According to PBE0-D3(BJ), gaseous Li(thd) (thd: 2,2,6,6-tetramethyl-3,5-heptanedionato) has a R(Li-O), central atom-ligand of 1.765 Å, an IAO atomic charge at the Li center of 0.88 e and a q(Li) of the central atom from Bader analysis of 0.91 e.

At the PBEsol on HSE06 geometries level, interstitial H (charge -1; 4.5 Å into the monoclinic HfO2 from the interface; nearest its centre are H at 0.0 Å, Hf at 2.0 Å and Hf at 2.1 Å) in a stack of monoclinic-phase (001) HfO2 on top of a-SiO2 (remark: atoms' shifts narrowly missed their lab check; one small model of the interface) shows a change in initial-state O 1s binding energy caused by the defect at one atom 3.6 Å from its centre of -0.16 eV and a change in initial-state O 1s binding energy caused by the defect at one atom 3.7 Å from its centre of -0.30 eV.

At the r2SCAN+rVV10 level, (2,4-dimethylpentadienyl)(ethylcyclopentadienyl)ruthenium adsorbed on methylated a-SiO2 (SiOCH model) with 2.8 Si-CH3 and 1.4 OH per nm² (1.45 nm² periodic slab model) (remark: one patch of a glass that a learned potential made; the slab may have a lower form) shows a shortest distance from the molecule's Ru to the surface's H of 2.49 Å and a net molecular charge in the adsorbed state (Bader partitioning) of 0.07 e.

At the rev-vdW-DF2 level, the reaction O2* → 2 O* on Ru/Si-terminated CsCl-type RuSi(110) precovered with 13.4 O per nm² (periodic surface cell of 0.97 square nanometres) (remark: not checked against measurements; the surface itself rearranges; the layer rearranges into a higher form than its reference, and a lower one may exist; an adsorbed state may be short-lived; it may split as it lands; the layer rearranges into a lower form than its reference; the layer has a lower arrangement that the search missed; may include a further rebuilding of the surface) shows a reaction energy at infinite separation of the adsorbed species of -3.61 eV.

According to r2SCAN+rVV10, a slab model of the antipolar orthorhombic Pbca Hf0.5Zr0.5O2 (100) surface (free-standing, 7 cation layers) (indexed with a = 10.0 Å, b = 5.2 Å, c = 5.1 Å, alternating Hf/Zr layers, no adsorbates) (remark: not checked against measurements) has an average metal–oxygen bond distance for O bonded to 2 cations on the side with the higher vacuum level of 2.04 Å, a mean Bader charge q_B of oxygen with 2 cation neighbours at the face where the vacuum level is higher of -1.27 e, an average metal–oxygen bond distance for O bonded to 3 cations on the side with the higher vacuum level of 2.10 Å, a mean Bader charge q_B of oxygen with 3 cation neighbours at the face where the vacuum level is higher of -1.33 e, an average metal–oxygen bond distance for O bonded to 4 cations on the side with the higher vacuum level of 2.24 Å and a mean Bader charge q_B of oxygen with 4 cation neighbours at the face where the vacuum level is higher of -1.35 e.

According to HSE06 on r2SCAN geometries, an O atom (bonded to 1 In and 2 Ga; 2.52 Å from the defect) at an O vacancy (charge +2; the missing O was bonded to 2 In and 2 Ga; nearest metals In at 2.2 Å, Ga at 2.2 Å, Ga at 2.3 Å, In at 2.4 Å and In at 3.0 Å) in amorphous In-Ga-Zn oxide (In:Ga:Zn = 3:2:1) (remark: such values missed their lab check; a learned potential made the glass; includes a lasting rearrangement of the glass) has a nuclear quadrupole coupling constant C_Q of ¹⁷O of 3.75 MHz.

According to PBEsol ΔSCF on r2SCAN+rVV10 geometries, a C atom (bonded to 3 H and N; C-N 1.48 Å; one of 5 alike) of intact adsorbed HfCp(NMe2)3 on bare Si(100), with buckled dimers (p(2×2)) (coverage 0.85 per nm²) (remark: its lab check passed, but had no case like this; partly dissociated, with a bond stretched by over 18%) has a C 1s BE (vs. E_vac of the adsorbate-free surface, one-point calibration to experiment) of 290.99 eV.

At the ωB97X-D3(BJ) level, the reactant complex of the gas-phase insertion SiH(CH3)3 + SiHCl → CH3Si(CH3)2SiH2Cl (singlet) shows a S_rel (298 K, 1 bar, separated reactants as zero) of -145.5 J/(mol K) and a net charge of the first reactant fragment from Hirshfeld population analysis of 0.19 e.

According to transition-state theory on rev-vdW-DF2//r2SCAN+rVV10, the reaction O-H* + Hf(MeCp)2Me(OMe) → O-Hf(MeCp)2(OMe)* + CH4 (first ligand exchange) on hydroxylated m-HfO2(-111), OH_t = 2.3 nm⁻² and OH_br = 2.3 nm⁻² (t = terminal, br = bridging) (1.31 nm² simulation cell) (remark: r2SCAN+rVV10 missed its lab check on barriers; a higher saddle may lie on the way; other bonds change too) has a log10 of the rate coefficient in s⁻¹ for crossing the barrier out of the adsorbed state at 100 °C of 5.9, a log10 of the rate coefficient in s⁻¹ for crossing the barrier out of the adsorbed state at 200 °C of 7.5, a log10 of the rate coefficient in s⁻¹ for crossing the barrier out of the adsorbed state at 300 °C of 8.5 and a log10 of the rate coefficient in s⁻¹ for crossing the barrier out of the adsorbed state at 400 °C of 9.2.

At the r2SCAN-D4//ωB97X-D3(BJ) level, the gas-phase dissociative ionization e⁻ + BMeF2 → BMeF⁺ + F + 2 e⁻ (remark: not checked against measurements) shows a thermodynamic threshold energy at 0 K of 14.27 eV.

According to r2SCAN+rVV10, the reaction MoO2(acac)2 → C10H13MoO6* + H* (by C-H scission; MoO2(acac)2 = bis(acetylacetonato)dioxomolybdenum) at a full inhibitor layer of butanethiol (bound by BuSH → C4H9S* + ½ H2; 5.9 per nm²) on Mo (110), bare (1.54 nm² periodic slab model) (remark: not checked against measurements; from a constrained structure, not a true saddle; the inhibitors move aside, over an unknown barrier) has a transition-state level, with the zero of energy at the separated reactants of 4.09 eV, a reaction barrier from the adsorbed state of 4.90 eV and a ΔE_TS, inhibited minus uninhibited surface, each at its best site of 10.62 eV.

At the ωB97M-V//ωB97X-D3(BJ) level, the gas-phase dissociation B(OiPr)3⁺ (rearranged) → B(OiPr)2 + OiPr⁺ (rearranged) (remark: not checked against measurements) shows a D(0 K) of 2.67 eV.

At the r2SCAN+rVV10 level, Ru_3/ML-MoS2 (ML = monolayer) (lowest-energy structure found, unreacted with the surface) (remark: this method missed its lab check; rests on an intact structure that is metastable against reacting with the surface) shows a single-atom removal energy, referenced to an isolated adatom on the surface of 1.71 eV.

At the rev-vdW-DF2 level, single Ca atom on freestanding pristine monolayer TaS2 in the 1H phase (as adsorbed) (remark: the same calculation in r2SCAN+rVV10 missed its lab check) shows a perpendicular distance from the mid-plane of the sheet of 3.17 Å.

According to PBE0-D3(BJ), the gas-phase reaction MoCl3(NH2)2 → MoCl2(NH2)2 + Cl has a R(Mo-Cl_LG) in the reactant, LG = leaving group of 2.305 Å, a total Wiberg-Mayer bond order to the dissociating ligand of 0.83, a reciprocal of the compliance constant of the bond that breaks of 193 N/m, a QTAIM charge of the leaving ligand in the reactant of -0.52 e and a vertical bond dissociation energy, electronic energy only of 323 kJ mol⁻¹.

According to HISS, V_In in ZB InP (net magnetization 2 μB (q = -1), 1 μB (q = -2)) (remark: the same atoms are lower as another defect; the spin is unsure; this method missed its lab check) has an E(1-/2-) - E_VBM of 0.96 eV and an E_CBM - E(1-/2-) of 0.77 eV.

According to LAK with a full core hole on r2SCAN geometries, an O atom (of a hydroxyl; neighbours In at 2.18 Å (which has 6 O), In at 2.20 Å (5 O), Zn at 2.33 Å (5 O); H at 0.983 Å; 0.98 Å from the defect) at interstitial H (charge +1; as a hydroxyl; nearest metals In at 2.5 Å, In at 2.7 Å, Zn at 2.8 Å, In at 2.9 Å and In at 3.0 Å) in In-Ga-Zn oxide (amorphous, 5:1:3 metal atomic ratio) (broadening of 1 eV, energy axis shifted so the ZnO peak matches experiment) (remark: such values missed their lab check; a learned potential made the glass) has an E_onset (O K-edge, σ = 0.25 Mb) of 533.34 eV, a spectral centroid E_c of the oxygen K-edge absorption in the range 528 to 548 eV of 539.12 eV, an O K-edge XANES peak energy (peak 1 of 2) of 535.6 eV and a photon energy of O K-edge absorption peak 2 of 2 of 540.0 eV.

At the optB88-vdW//r2SCAN+rVV10 level, ethanol adsorbed on AlN(0001) with 0.75 ML NH2 + 0.25 ML NH3 on the surface Al atoms (1.00 nm² periodic slab model) (remark: not checked against measurements; the polar slab has an unscreened field) shows an adsorption energy for molecular (undissociated) adsorption, negative if favorable of -0.51 eV.

At the LAK on r2SCAN geometries level, an In atom (bonded to 6 O at 2.05 to 2.28 Å) in amorphous InGaZnO4 (pristine structure from quench run 6) (remark: such values missed their lab check, which had only other elements; a learned potential made the glass) shows a ¹¹⁵In quadrupolar coupling constant C_Q of 200 MHz.

At the HSE06 (partly with r2SCAN force constants) + T-matrix and Boltzmann transport level, Nb_Ga in β-Ga2O3 (octahedral Ga site, +2 charge state, free-carrier scattering neglected, defect concentration 1×10²⁰ cm⁻³) (remark: the same calculation in r2SCAN missed its lab check on dopants that give free carriers; the longest shear waves are probably too slow) shows a ⟨τ_ph-def⁻¹⟩ at 1 THz (mass difference only) of 0.0091 ns⁻¹.

At the PBE0-D3(BJ)//ωB97X-D3(BJ) level, the H⁻ + IO⁺ ion-pair channel of gas-phase HOI under electron impact (remark: not checked against measurements) shows a thermodynamic threshold energy at 0 K of 13.13 eV.

According to r2SCAN, single hydrogen atom at an oxygen vacancy site in amorphous In-Ga-Zn oxide, cation ratio In:Ga:Zn = 1:3:6 (charge: 0, H–Zn bond: 1.78 Å, H–In bond: 1.86 Å, nearest O to H: 2.70 Å) (remark: a learned potential made the glass) has a Bader charge of the hydrogen atom of -0.41 e.

At the PBEsol with a finer k-mesh on r2SCAN+rVV10 geometries level, a shorted capacitor of wurtzite AlN (0001) between C-ended TiC(111) electrodes (8 cation planes thick, rock-salt TiC strained to fit the film, abrupt single-domain model) (remark: the same calculation in r2SCAN+rVV10 missed its lab check; includes any change in the interface's bonding) shows an n-type Schottky barrier for P away from the electrode relative to P toward it of -2.40 eV.

At the HSE06 on r2SCAN geometries level, an O atom (neighbours In at 2.06 Å (which has 5 O), In at 2.13 Å (6 O), In at 2.15 Å (5 O); 2.97 Å from the defect) at an O vacancy (charge +2; the missing O was bonded to 1 In and 2 Ga; nearest metals In at 2.1 Å, Ga at 2.6 Å, Ga at 2.7 Å, Zn at 3.2 Å and In at 3.3 Å) in In-Ga-Zn oxide (amorphous, 2:1:1 metal atomic ratio) (remark: such values missed their lab check; a learned potential made the glass; the sign means little, as η is near 1) shows a nuclear quadrupole coupling constant C_Q of ¹⁷O of 5.67 MHz and an asymmetry parameter of the nuclear quadrupole interaction of 0.95.